{"formula": "amorphous ternary oxide containing indium and zinc in a mole ratio of 2 to 1", "case": "O atom (neighbours In at 2.14 Å (which has 5 O), In at 2.19 Å (5 O), In at 2.31 Å (4 O), In at 2.54 Å (6 O); 2.1 Å from the defect) at an O vacancy (charge 0; the missing O was bonded to 3 In; nearest metals In at 1.9 Å, In at 2.0 Å, In at 2.5 Å, Zn at 3.0 Å and Zn at 3.1 Å), 1 eV broadening, energies calibrated against the measured ZnO peak", "xc": "r2SCAN with a full core hole", "remark": "not checked against measurements; a learned potential made the glass", "O K-edge absorption cross section at the 1st of 3 peaks [Mb]": 0.97, "O K-edge absorption cross section at the 2nd of 3 peaks [Mb]": 0.68, "maximum cross-section of the 3rd of 3 peaks in the O K-edge absorption spectrum [Mb]": 0.41}
{"formula": "non-crystalline In–Ga–Zn oxide with [In]:[Ga]:[Zn] = 3:2:1", "case": "O atom (neighbours Ga at 1.92 Å (which has 5 O), In at 2.17 Å (6 O), In at 2.20 Å (5 O), In at 2.32 Å (5 O)), quenched sample no. 1, free of defects, convolved with a 1 eV broadening function, energies calibrated on the observed peak of ZnO", "xc": "LAK with a full core hole on r2SCAN geometries", "remark": "not checked against measurements; a learned potential made the glass", "O K-edge absorption cross section at the 1st of 2 peaks [Mb]": 1.29, "O K-edge absorption cross section at the 2nd of 2 peaks [Mb]": 0.73}
{"formula": "non-crystalline In–Ga–Zn oxide with [In]:[Ga]:[Zn] = 2:1:3", "case": "O atom (neighbours Ga at 1.86 Å (which has 4 O), Zn at 2.02 Å (4 O), Zn at 2.04 Å (4 O), In at 2.20 Å (5 O)), quenched sample no. 2, free of defects, convolved with a 1 eV broadening function, energies calibrated on the observed peak of ZnO", "xc": "r2SCAN with a full core hole", "remark": "not checked against measurements; a learned potential made the glass", "O K-edge absorption cross section at the 1st of 3 peaks [Mb]": 1.13, "O K-edge absorption cross section at the 2nd of 3 peaks [Mb]": 1.24, "maximum cross-section of the 3rd of 3 peaks in the O K-edge absorption spectrum [Mb]": 0.33}
{"formula": "amorphous ternary oxide containing gallium and zinc in a mole ratio of 2 to 1", "case": "O atom (neighbours Ga at 1.84 Å (which has 4 O), Ga at 1.86 Å (4 O), Zn at 1.96 Å (4 O)), quenched sample no. 5, free of defects, convolved with a 1 eV broadening function, energies calibrated on the observed peak of ZnO", "xc": "LAK with a full core hole on r2SCAN geometries", "remark": "not checked against measurements; a learned potential made the glass", "O K-edge absorption cross section at the 1st of 2 peaks [Mb]": 1.05, "O K-edge absorption cross section at the 2nd of 2 peaks [Mb]": 1.07}
{"formula": "amorphous In-Ga-Zn oxide (In:Ga:Zn = 1:1:2)", "case": "O atom (neighbours Zn at 1.88 Å (which has 4 O), Zn at 1.98 Å (4 O), Zn at 2.01 Å (4 O), In at 2.27 Å (5 O)), defect-free, quenched sample 7, 1 eV broadening, energy scale calibrated to ZnO's measured peak", "xc": "LAK with a full core hole on r2SCAN geometries", "remark": "not checked against measurements; a learned potential made the glass", "O K-edge absorption cross section at the 1st of 5 peaks [Mb]": 0.94, "O K-edge absorption cross section at the 2nd of 5 peaks [Mb]": 0.79, "maximum cross-section of the 3rd of 5 peaks in the O K-edge absorption spectrum [Mb]": 0.52, "peak absorption cross section σ_peak at the oxygen K edge (4th peak out of 5) [Mb]": 0.58, "peak absorption cross section σ_peak at the oxygen K edge (5th peak out of 5) [Mb]": 0.45}
{"formula": "amorphous ternary oxide containing indium and zinc in a mole ratio of 1 to 5", "case": "O atom (neighbours Zn at 1.96 Å (which has 4 O), In at 2.13 Å (5 O), In at 2.20 Å (6 O), Zn at 2.23 Å (5 O)), quenched sample no. 5, free of defects, convolved with a 1 eV broadening function, energies calibrated on the observed peak of ZnO", "xc": "LAK with a full core hole on r2SCAN geometries", "remark": "not checked against measurements; a learned potential made the glass", "O K-edge absorption cross section at the 1st of 3 peaks [Mb]": 0.93, "O K-edge absorption cross section at the 2nd of 3 peaks [Mb]": 0.71, "maximum cross-section of the 3rd of 3 peaks in the O K-edge absorption spectrum [Mb]": 0.38}
{"formula": "amorphous ternary oxide containing indium and gallium in a mole ratio of 1 to 2", "case": "O atom (neighbours Ga at 1.84 Å (which has 4 O), Ga at 1.90 Å (4 O), In at 2.11 Å (5 O); 2.45 Å from the defect) at an O vacancy (charge +2; the missing O was bonded to 2 In and 2 Ga; nearest metals Ga at 2.3 Å, In at 2.4 Å, Ga at 2.4 Å, In at 2.4 Å and Ga at 3.3 Å), 1 eV broadening, energies calibrated against the measured ZnO peak", "xc": "LAK with a full core hole on r2SCAN geometries", "remark": "not checked against measurements; a learned potential made the glass", "O K-edge absorption cross section at the 1st of 4 peaks [Mb]": 0.78, "O K-edge absorption cross section at the 2nd of 4 peaks [Mb]": 0.80, "maximum cross-section of the 3rd of 4 peaks in the O K-edge absorption spectrum [Mb]": 0.85, "peak absorption cross section σ_peak at the oxygen K edge (4th peak out of 4) [Mb]": 0.79}
{"formula": "non-crystalline In–Ga–Zn oxide with [In]:[Ga]:[Zn] = 1:3:2", "case": "O atom (neighbours Ga at 1.83 Å (which has 4 O), Zn at 1.97 Å (4 O), In at 2.20 Å (6 O)), quenched sample no. 8, free of defects, convolved with a 1 eV broadening function, energies calibrated on the observed peak of ZnO", "xc": "r2SCAN with half a core hole", "remark": "not checked against measurements; a learned potential made the glass", "O K-edge absorption cross section at the 1st of 3 peaks [Mb]": 1.20, "O K-edge absorption cross section at the 2nd of 3 peaks [Mb]": 0.90, "maximum cross-section of the 3rd of 3 peaks in the O K-edge absorption spectrum [Mb]": 0.59}
{"formula": "amorphous InGaZnO4 of low density (5.53 g/cm³)", "case": "O atom (neighbours Ga at 1.82 Å (which has 4 O), Zn at 1.95 Å (4 O), Ga at 1.96 Å (3 O); 3.04 Å from the defect) at an O vacancy (charge 0; the missing O was bonded to 1 In and 2 Ga; nearest metals Ga at 1.5 Å, In at 1.7 Å, Ga at 2.5 Å, Zn at 3.3 Å and In at 3.4 Å), 1 eV broadening, energy scale calibrated to ZnO's measured peak", "xc": "LAK with a full core hole on r2SCAN geometries", "remark": "not checked against measurements; a learned potential made the glass", "O K-edge absorption cross section at the 1st of 3 peaks [Mb]": 1.10, "O K-edge absorption cross section at the 2nd of 3 peaks [Mb]": 0.50, "maximum cross-section of the 3rd of 3 peaks in the O K-edge absorption spectrum [Mb]": 0.49}
{"formula": "amorphous ternary oxide containing gallium and zinc in a mole ratio of 1 to 2", "case": "O atom (neighbours Ga at 1.86 Å (which has 4 O), Zn at 1.95 Å (4 O), Ga at 2.12 Å (5 O), Zn at 2.15 Å (4 O)), quenched sample no. 1, free of defects, convolved with a 1 eV broadening function, energies calibrated on the observed peak of ZnO", "xc": "r2SCAN with half a core hole", "remark": "not checked against measurements; a learned potential made the glass", "O K-edge absorption cross section at the 1st of 2 peaks [Mb]": 1.32, "O K-edge absorption cross section at the 2nd of 2 peaks [Mb]": 0.63}
{"formula": "amorphous ternary oxide containing indium and gallium in a mole ratio of 3 to 1", "case": "O atom (neighbours In at 2.11 Å (which has 5 O), In at 2.14 Å (5 O), In at 2.25 Å (5 O), In at 2.55 Å (5 O); 2.35 Å from the defect) at an O vacancy (charge +2; the missing O was bonded to 3 In; nearest metals In at 2.2 Å, In at 2.3 Å, In at 2.4 Å, Ga at 3.6 Å and Ga at 3.8 Å), 1 eV broadening, energies calibrated against the measured ZnO peak", "xc": "LAK with a full core hole on r2SCAN geometries", "remark": "not checked against measurements; a learned potential made the glass; includes a lasting rearrangement of the glass", "O K-edge absorption cross section at the 1st of 2 peaks [Mb]": 1.41, "O K-edge absorption cross section at the 2nd of 2 peaks [Mb]": 0.44}
{"formula": "amorphous ternary oxide containing gallium and zinc in a mole ratio of 1 to 5", "case": "O atom (neighbours Zn at 1.89 Å (which has 4 O), Zn at 1.97 Å (4 O), Zn at 2.01 Å (4 O), Zn at 2.06 Å (5 O)), quenched sample no. 1, free of defects, convolved with a 1 eV broadening function, energies calibrated on the observed peak of ZnO", "xc": "LAK with a full core hole on r2SCAN geometries", "remark": "not checked against measurements; a learned potential made the glass", "O K-edge absorption cross section at the 1st of 3 peaks [Mb]": 0.94, "O K-edge absorption cross section at the 2nd of 3 peaks [Mb]": 1.03, "maximum cross-section of the 3rd of 3 peaks in the O K-edge absorption spectrum [Mb]": 0.42}
{"formula": "amorphous In2O3", "case": "O atom (of a hydroxyl; neighbours In at 2.22 Å (which has 5 O), In at 2.30 Å (6 O), In at 2.38 Å (6 O); H at 0.980 Å; 0.98 Å from the defect) at interstitial H (charge +1; as a hydroxyl; nearest metals In at 2.4 Å, In at 2.6 Å, In at 2.7 Å, In at 2.9 Å and In at 3.0 Å), 1 eV broadening, energy scale calibrated to ZnO's measured peak", "xc": "r2SCAN with a full core hole", "remark": "not checked against measurements; a learned potential made the glass", "O K-edge absorption cross section at the 1st of 2 peaks [Mb]": 1.11, "O K-edge absorption cross section at the 2nd of 2 peaks [Mb]": 0.38}
{"formula": "amorphous In-Ga-Zn oxide (In:Ga:Zn = 10:1:1)", "case": "O atom (neighbours Zn at 2.12 Å (which has 4 O), In at 2.15 Å (5 O), In at 2.15 Å (6 O), In at 2.18 Å (5 O)), defect-free, quenched sample 7, 1 eV broadening, energy scale calibrated to ZnO's measured peak", "xc": "r2SCAN with half a core hole", "remark": "not checked against measurements; a learned potential made the glass", "O K-edge absorption cross section at the 1st of 3 peaks [Mb]": 1.15, "O K-edge absorption cross section at the 2nd of 3 peaks [Mb]": 1.03, "maximum cross-section of the 3rd of 3 peaks in the O K-edge absorption spectrum [Mb]": 0.50}
{"formula": "amorphous ternary oxide containing indium and gallium in a mole ratio of 1 to 5", "case": "O atom (neighbours Ga at 1.81 Å (which has 4 O), Ga at 2.03 Å (6 O), Ga at 2.05 Å (5 O), Ga at 2.19 Å (5 O); 2.34 Å from the defect) at an O vacancy (charge +2; the missing O was bonded to 3 Ga; nearest metals Ga at 2.1 Å, Ga at 2.5 Å, Ga at 2.8 Å, Ga at 3.1 Å and Ga at 3.2 Å), 1 eV broadening, energies calibrated against the measured ZnO peak", "xc": "r2SCAN with half a core hole", "remark": "not checked against measurements; a learned potential made the glass", "O K-edge absorption cross section at the 1st of 2 peaks [Mb]": 1.09, "O K-edge absorption cross section at the 2nd of 2 peaks [Mb]": 1.11}
{"formula": "amorphous In-Ga-Zn oxide (In:Ga:Zn = 2:2:1)", "case": "O atom (neighbours Ga at 1.95 Å (which has 5 O), Zn at 2.09 Å (5 O), In at 2.11 Å (5 O), In at 2.15 Å (6 O)), defect-free, quenched sample 6, 1 eV broadening, energy scale calibrated to ZnO's measured peak", "xc": "r2SCAN with half a core hole", "remark": "not checked against measurements; a learned potential made the glass", "O K-edge absorption cross section at the 1st of 2 peaks [Mb]": 1.12, "O K-edge absorption cross section at the 2nd of 2 peaks [Mb]": 1.28}
{"formula": "non-crystalline In–Ga–Zn oxide with [In]:[Ga]:[Zn] = 2:1:2", "case": "O atom (neighbours Ga at 1.88 Å (which has 4 O), Ga at 1.90 Å (4 O), Zn at 2.04 Å (4 O), In at 2.29 Å (5 O)), quenched sample no. 5, free of defects, convolved with a 1 eV broadening function, energies calibrated on the observed peak of ZnO", "xc": "r2SCAN with half a core hole", "remark": "not checked against measurements; a learned potential made the glass", "O K-edge absorption cross section at the 1st of 2 peaks [Mb]": 1.05, "O K-edge absorption cross section at the 2nd of 2 peaks [Mb]": 1.21}
{"formula": "non-crystalline In–Ga–Zn oxide with [In]:[Ga]:[Zn] = 4:1:1", "case": "O atom (neighbours Ga at 1.86 Å (which has 4 O), Ga at 1.95 Å (4 O), Zn at 2.05 Å (4 O), In at 2.26 Å (6 O)), defect-free cell from quench 7, reconstructed into a lower-energy geometry, 1 eV spectral smearing, energy scale anchored to the experimental peak of ZnO", "xc": "r2SCAN with a full core hole", "remark": "not checked against measurements; a learned potential made the glass", "O K-edge absorption cross section at the 1st of 2 peaks [Mb]": 1.14, "O K-edge absorption cross section at the 2nd of 2 peaks [Mb]": 1.27}
{"formula": "amorphous ternary oxide containing indium and zinc in a mole ratio of 1 to 3", "case": "O atom (of a hydroxyl; neighbours Zn at 2.07 Å (which has 4 O), In at 2.22 Å (6 O), In at 2.35 Å (6 O); H at 0.974 Å; 0.97 Å from the defect) at interstitial H (charge +1; as a hydroxyl; nearest metals Zn at 2.4 Å, In at 2.5 Å, Zn at 2.5 Å, In at 2.6 Å and Zn at 3.0 Å), 1 eV broadening, energies calibrated against the measured ZnO peak", "xc": "r2SCAN with a full core hole", "remark": "not checked against measurements; a learned potential made the glass", "O K-edge absorption cross section at the 1st of 3 peaks [Mb]": 1.57, "O K-edge absorption cross section at the 2nd of 3 peaks [Mb]": 0.98, "maximum cross-section of the 3rd of 3 peaks in the O K-edge absorption spectrum [Mb]": 0.41}
{"formula": "non-crystalline In–Ga–Zn oxide with [In]:[Ga]:[Zn] = 2:1:1", "case": "O atom (neighbours In at 2.10 Å (which has 6 O), Zn at 2.11 Å (4 O), In at 2.13 Å (6 O), In at 2.15 Å (5 O)), quenched sample no. 7, free of defects, convolved with a 1 eV broadening function, energies calibrated on the observed peak of ZnO", "xc": "LAK with a full core hole on r2SCAN geometries", "remark": "not checked against measurements; a learned potential made the glass", "O K-edge absorption cross section at the 1st of 2 peaks [Mb]": 0.83, "O K-edge absorption cross section at the 2nd of 2 peaks [Mb]": 0.87}
{"formula": "amorphous In-Ga-Zn oxide (In:Ga:Zn = 2:3:1)", "case": "O atom (neighbours Ga at 1.85 Å (which has 4 O), Ga at 1.86 Å (4 O), Zn at 2.01 Å (4 O)), defect-free, quenched sample 5, 1 eV broadening, energy scale calibrated to ZnO's measured peak", "xc": "LAK with a full core hole on r2SCAN geometries", "remark": "not checked against measurements; a learned potential made the glass", "O K-edge absorption cross section at the 1st of 2 peaks [Mb]": 1.00, "O K-edge absorption cross section at the 2nd of 2 peaks [Mb]": 0.98}
{"formula": "amorphous ternary oxide containing indium and zinc in a mole ratio of 5 to 1", "case": "O atom (neighbours In at 2.08 Å (which has 5 O), In at 2.09 Å (5 O), Zn at 2.18 Å (5 O), In at 2.38 Å (5 O); 1.88 Å from the defect) at an O vacancy (charge +2; the missing O was bonded to 2 In and 1 Zn; nearest metals Zn at 2.3 Å, In at 2.3 Å, In at 2.5 Å, Zn at 3.0 Å and Zn at 3.1 Å), 1 eV broadening, energies calibrated against the measured ZnO peak", "xc": "r2SCAN with a full core hole", "remark": "not checked against measurements; a learned potential made the glass", "O K-edge absorption cross section at the 1st of 3 peaks [Mb]": 1.26, "O K-edge absorption cross section at the 2nd of 3 peaks [Mb]": 0.63, "maximum cross-section of the 3rd of 3 peaks in the O K-edge absorption spectrum [Mb]": 0.53}
{"formula": "amorphous ternary oxide containing indium and zinc in a mole ratio of 1 to 2", "case": "O atom (neighbours Zn at 1.99 Å (which has 4 O), Zn at 2.01 Å (4 O), Zn at 2.05 Å (4 O), In at 2.17 Å (5 O); 2.59 Å from the defect) at an O vacancy (charge +2; the missing O was bonded to 1 In and 3 Zn; nearest metals Zn at 1.9 Å, Zn at 2.3 Å, In at 2.3 Å, Zn at 2.6 Å and Zn at 2.9 Å), 1 eV broadening, energies calibrated against the measured ZnO peak", "xc": "r2SCAN with half a core hole", "remark": "not checked against measurements; a learned potential made the glass", "O K-edge absorption cross section at the 1st of 2 peaks [Mb]": 1.36, "O K-edge absorption cross section at the 2nd of 2 peaks [Mb]": 0.47}
{"formula": "amorphous ternary oxide containing indium and gallium in a mole ratio of 2 to 1", "case": "O atom (neighbours Ga at 1.90 Å (which has 5 O), Ga at 1.91 Å (4 O), In at 2.25 Å (6 O), In at 2.43 Å (6 O); 3.97 Å from the defect) at an O vacancy (charge +2; the missing O was bonded to 1 In and 2 Ga; nearest metals Ga at 2.1 Å, In at 2.4 Å, Ga at 2.6 Å, In at 3.3 Å and In at 3.3 Å), 1 eV broadening, energies calibrated against the measured ZnO peak", "xc": "LAK with a full core hole on r2SCAN geometries", "remark": "not checked against measurements; a learned potential made the glass", "O K-edge absorption cross section at the 1st of 3 peaks [Mb]": 0.98, "O K-edge absorption cross section at the 2nd of 3 peaks [Mb]": 0.94, "maximum cross-section of the 3rd of 3 peaks in the O K-edge absorption spectrum [Mb]": 0.38}
{"formula": "amorphous Ga-Zn oxide (Ga:Zn = 5:1)", "case": "O atom (neighbours Ga at 1.87 Å (which has 4 O), Ga at 1.92 Å (4 O), Ga at 1.92 Å (4 O); 2.08 Å from the defect) at an O vacancy (charge +2; the missing O was bonded to 4 Ga; nearest metals Ga at 2.0 Å, Ga at 2.1 Å, Ga at 2.3 Å, Ga at 2.4 Å and Ga at 3.6 Å), 1 eV broadening, energy scale calibrated to ZnO's measured peak", "xc": "r2SCAN with half a core hole", "remark": "not checked against measurements; a learned potential made the glass", "O K-edge absorption cross section at the 1st of 2 peaks [Mb]": 1.65, "O K-edge absorption cross section at the 2nd of 2 peaks [Mb]": 0.98}
{"formula": "non-crystalline In–Ga–Zn oxide with [In]:[Ga]:[Zn] = 1:3:6", "case": "O atom (neighbours Ga at 1.84 Å (which has 4 O), Zn at 1.93 Å (4 O), In at 2.21 Å (6 O); 3.0 Å from the defect) at an O vacancy (charge +2; the missing O was bonded to 1 Ga and 3 Zn; nearest metals Zn at 2.0 Å, Zn at 2.0 Å, Ga at 2.2 Å, Zn at 2.8 Å and Ga at 3.0 Å), 1 eV broadening, energies calibrated against the measured ZnO peak", "xc": "r2SCAN with a full core hole", "remark": "not checked against measurements; a learned potential made the glass; includes a lasting rearrangement of the glass", "O K-edge absorption cross section at the 1st of 3 peaks [Mb]": 0.93, "O K-edge absorption cross section at the 2nd of 3 peaks [Mb]": 0.83, "maximum cross-section of the 3rd of 3 peaks in the O K-edge absorption spectrum [Mb]": 0.46}
{"formula": "Ga2O3 in the amorphous phase", "case": "O atom (neighbours Ga at 1.85 Å (which has 4 O), Ga at 1.88 Å (5 O), Ga at 2.01 Å (5 O)), quenched sample no. 8, free of defects, convolved with a 1 eV broadening function, energies calibrated on the observed peak of ZnO", "xc": "r2SCAN with a full core hole", "remark": "not checked against measurements; a learned potential made the glass", "O K-edge absorption cross section at the 1st of 3 peaks [Mb]": 1.52, "O K-edge absorption cross section at the 2nd of 3 peaks [Mb]": 0.78, "maximum cross-section of the 3rd of 3 peaks in the O K-edge absorption spectrum [Mb]": 0.33}
{"formula": "amorphous ternary oxide containing gallium and zinc in a mole ratio of 1 to 1", "case": "O atom (neighbours Ga at 1.84 Å (which has 4 O), Ga at 1.96 Å (5 O), Zn at 2.02 Å (4 O); 1.92 Å from the defect) at an O vacancy (charge +2; the missing O was bonded to 2 Ga and 1 Zn; nearest metals Ga at 1.9 Å, Ga at 2.0 Å, Zn at 2.2 Å, Zn at 3.1 Å and Ga at 3.2 Å), 1 eV broadening, energies calibrated against the measured ZnO peak", "xc": "LAK with a full core hole on r2SCAN geometries", "remark": "not checked against measurements; a learned potential made the glass", "O K-edge absorption cross section at the 1st of 2 peaks [Mb]": 1.04, "O K-edge absorption cross section at the 2nd of 2 peaks [Mb]": 0.43}
{"formula": "non-crystalline In–Ga–Zn oxide with [In]:[Ga]:[Zn] = 5:1:3", "case": "O atom (neighbours Zn at 1.97 Å (which has 4 O), In at 2.18 Å (5 O), In at 2.20 Å (6 O), In at 2.25 Å (6 O)), quenched sample no. 5, free of defects, convolved with a 1 eV broadening function, energies calibrated on the observed peak of ZnO", "xc": "r2SCAN with half a core hole", "remark": "not checked against measurements; a learned potential made the glass", "O K-edge absorption cross section at the 1st of 3 peaks [Mb]": 0.94, "O K-edge absorption cross section at the 2nd of 3 peaks [Mb]": 1.09, "maximum cross-section of the 3rd of 3 peaks in the O K-edge absorption spectrum [Mb]": 1.04}
{"formula": "non-crystalline In–Ga–Zn oxide with [In]:[Ga]:[Zn] = 1:4:1", "case": "O atom (neighbours Ga at 1.83 Å (which has 4 O), Ga at 1.83 Å (4 O), Zn at 1.90 Å (4 O)), quenched sample no. 1, free of defects, convolved with a 1 eV broadening function, energies calibrated on the observed peak of ZnO", "xc": "LAK with a full core hole on r2SCAN geometries", "remark": "not checked against measurements; a learned potential made the glass", "O K-edge absorption cross section at the 1st of 3 peaks [Mb]": 1.53, "O K-edge absorption cross section at the 2nd of 3 peaks [Mb]": 1.01, "maximum cross-section of the 3rd of 3 peaks in the O K-edge absorption spectrum [Mb]": 0.37}
{"formula": "amorphous In-Ga-Zn oxide (In:Ga:Zn = 1:1:4)", "case": "O atom (neighbours Ga at 1.90 Å (which has 4 O), Ga at 1.91 Å (4 O), Zn at 1.95 Å (4 O), Zn at 2.27 Å (4 O); 1.59 Å from the defect) at an O vacancy (charge +2; the missing O was bonded to 1 In, 1 Ga and 2 Zn; nearest metals Zn at 2.1 Å, Zn at 2.3 Å, Ga at 2.3 Å, In at 2.6 Å and Ga at 2.9 Å), 1 eV broadening, energy scale calibrated to ZnO's measured peak", "xc": "r2SCAN with a full core hole", "remark": "not checked against measurements; a learned potential made the glass", "O K-edge absorption cross section at the 1st of 2 peaks [Mb]": 1.40, "O K-edge absorption cross section at the 2nd of 2 peaks [Mb]": 0.39}
{"formula": "non-crystalline In–Ga–Zn oxide with [In]:[Ga]:[Zn] = 5:1:6", "case": "O atom (neighbours Ga at 1.83 Å (which has 4 O), Zn at 1.98 Å (5 O), In at 2.14 Å (6 O), Zn at 2.35 Å (5 O)), quenched sample no. 5, free of defects, convolved with a 1 eV broadening function, energies calibrated on the observed peak of ZnO", "xc": "LAK with a full core hole on r2SCAN geometries", "remark": "not checked against measurements; a learned potential made the glass", "O K-edge absorption cross section at the 1st of 2 peaks [Mb]": 0.95, "O K-edge absorption cross section at the 2nd of 2 peaks [Mb]": 1.13}